First-principles data

PbZnSeTe (space group P3m1) was studied in rVV10, where its lowest optical phonon at the zone centre (negative if imaginary) equals 15.99 cm⁻¹.
Within PBEsol, Ta₅Ru₃ (space group P4/mmm, No. 123) is found to have a lowest optical phonon at the zone centre (negative if imaginary) of 61.47 cm⁻¹.
Within PBEsol, V₃N₂ (space group R3̄c, No. 167) is found to have a lowest optical phonon at the zone centre (negative if imaginary) of 217.4 cm⁻¹.
Within PBEsol, BaSr₃Zn₂ (space group P4mm, No. 99) is found to have a lowest optical phonon at the zone centre (negative if imaginary) of 32.57 cm⁻¹.
MgBiO₃ (space group R3̄, No. 148) was studied in PBEsol, where its lowest optical phonon at the zone centre (negative if imaginary) equals 97.19 cm⁻¹.
VPd₃ (space group Pm3̄m, No. 221) was studied in PET-OMat-S (machine-learned potential), where its lowest optical phonon at the zone centre (negative if imaginary) equals 133.1 cm⁻¹.
Sc₂Hf₂Zr (space group R3̄m, No. 166) was studied in MACE-MPA-0 (machine-learned potential), where its lowest optical phonon at the zone centre (negative if imaginary) equals 36.97 cm⁻¹.
Within rVV10, WMo2S5Te (space group Cm) is found to have a lowest optical phonon at the zone centre (negative if imaginary) of 93.54 cm⁻¹.
Mg₂ZrRh (space group P4mm, No. 99) was studied in PBEsol, where its lowest optical phonon at the zone centre (negative if imaginary) equals 127.0 cm⁻¹.
Within PET-OMat-S (machine-learned potential), PdNiGeSi (space group Pmc2₁, No. 26) is found to have a lowest optical phonon at the zone centre (negative if imaginary) of 96.52 cm⁻¹.
Within PBEsol, La₃Pd₂CuIn₃ (space group P6̄2m, No. 189) is found to have a lowest optical phonon at the zone centre (negative if imaginary) of 79.29 cm⁻¹.
LiAuP₂ (space group C2/m, No. 12) was studied in PET-OMat-S (machine-learned potential), where its lowest optical phonon at the zone centre (negative if imaginary) equals 111.0 cm⁻¹.
TaNb₂Mn₃ (space group P4/mmm, No. 123) was studied in PBEsol, where its lowest optical phonon at the zone centre (negative if imaginary) equals 87.50 cm⁻¹.
Within PBEsol, LiTlZnSe₂ (space group C2/m, No. 12) is found to have a lowest optical phonon at the zone centre (negative if imaginary) of 30.64 cm⁻¹.
MnAu₃ (space group I4/mmm, No. 139) was studied in PET-OMat-S (machine-learned potential), where its lowest optical phonon at the zone centre (negative if imaginary) equals 71.25 cm⁻¹.
Within PBEsol, Y2Ge3N4O3 (space group P-421m) is found to have a lowest optical phonon at the zone centre (negative if imaginary) of 41.28 cm⁻¹.
Within PBEsol, Pb2Sn2HgS5 (space group Cm) is found to have a lowest optical phonon at the zone centre (negative if imaginary) of 26.57 cm⁻¹.
Zr₃NbTe₈ (space group R3̄m, No. 166) was studied in rVV10, where its lowest optical phonon at the zone centre (negative if imaginary) equals 47.66 cm⁻¹.
BaAu₃Bi₃ (space group P6₃/m, No. 176) was studied in PBEsol, where its lowest optical phonon at the zone centre (negative if imaginary) equals 22.53 cm⁻¹.
Within PBEsol, Sc₄STe₅ (space group C2/m, No. 12) is found to have a lowest optical phonon at the zone centre (negative if imaginary) of 57.29 cm⁻¹.
Within PBEsol, La₂RuFeSi₄ (space group Amm2, No. 38) is found to have a lowest optical phonon at the zone centre (negative if imaginary) of 106.8 cm⁻¹.
Within PET-MAD-S 1.6 (machine-learned potential), Mg₃Au₂Zn₄ (space group C2/m, No. 12) is found to have a lowest optical phonon at the zone centre (negative if imaginary) of 62.20 cm⁻¹.
Within PBEsol, BaTiV₂O₈ (space group P3̄m1, No. 164) is found to have a lowest optical phonon at the zone centre (negative if imaginary) of 27.04 cm⁻¹.
Within PBEsol, MgZr₂Pt (space group P4mm, No. 99) is found to have a lowest optical phonon at the zone centre (negative if imaginary) of 112.3 cm⁻¹.